Simulation summary

- Cl2 on an initially clean (111) surface of CoSi2, topmost layers Si-Co-Si, coverage 0.91 per nm², reacted: split into 2 × Cl (on Co and Si), 1 Cl-Cl bond opened: RPBE (remark: not checked against measurements) E_ads for reactive adsorption from the gas phase (negative if exothermic) -3.14 eV
- AlMe3 adsorbed on Si(111), with one OH on each top Si atom, coverage 0.87 per nm², intact: r2SCAN+rVV10 (remark: not checked against measurements; an idealized termination; counts from the monomer, though the vapour can be largely dimers) energy of adsorption, negative when adsorption is favorable -1.17 eV
- wurtzite GaN with Lu on 16.7% of the cation sites, (0001) film at -1% biaxial strain, one quasi-random Ga40Lu8N48 cell, uniform polarization reversal through the layered hexagonal structure: DFT-PBEsol (remark: not checked against measurements) ferroelectric switching barrier 481.1 meV per formula unit, relative energy of the reversed state (initial state = 0, dopants not redistributed) 1.7 meV per formula unit, half the switched polarization along c 127.6 μC/cm²
- a free-standing (100) film of 8 cation layers cut from tetragonal (P42/nmc) HfO2, indexed on a 3.6 × 3.6 × 5.2 Å cell, with 1 × (O replaced by NH) on each face per 37 Å² cell: LDA on r2SCAN+rVV10 geometries (remark: not checked against measurements; the film left that phase as it relaxed, and what it became depends on the search) surface excess energy per unit area, averaged over the top and bottom surfaces and referenced to the crystal and free NH3 and H2O at 0 K 1.968 J/m², E − E_ref (ref.: bulk monoclinic P21/c with isolated NH3 and H2O at 0 K) 679.3 meV per cation
- amorphous 1:2:1 indium-gallium-zinc oxide, O atom (bonded to 1 In and 2 Ga at 1.85 to 2.19 Å), defect-free, quenched sample 3: DFT (r2SCAN) (remark: such values missed their lab check; a learned potential made the glass) ¹⁷O quadrupole coupling C_Q (eQV_zz/h) -4.75 MHz, EFG asymmetry parameter η 0.67
- an isolated pair of neutral Ca and Ag atoms, lowest electronic state found, relative to the separate atoms: scalar-relativistic LDA (remark: not checked against measurements) interaction energy ΔE_int at 2 Å 0.185 eV, interaction energy ΔE_int at 2.2 Å -1.051 eV, interaction energy ΔE_int at 2.4 Å -1.606 eV
- O vacancy with added F near the amorphous Al2O3/amorphous InGaZnO4 interface, 2.4 Å into the amorphous InGaZnO4 from interface 1: DFT (r2SCAN) (remark: one site in one model; a nearby site is lower; a lower state of another sort isn't counted; a lower structure may be missing; not checked against measurements) Eb (positive if bound) vs. interstitial F 6.3 Å into amorphous InGaZnO4, EF at the valence band maximum of amorphous InGaZnO4 1.18 eV, fluorine binding energy with respect to interstitial F 6.3 Å into amorphous InGaZnO4 (positive = bound), Fermi level in the middle of the amorphous InGaZnO4 band gap 1.96 eV
- gaseous PH2(NHMe), name: (methylamino)phosphine: CCSD(T)//ωB97X-D3(BJ) (remark: not checked against measurements) ionization energy without geometry relaxation 9.41 eV, adiabatic IP 8.25 eV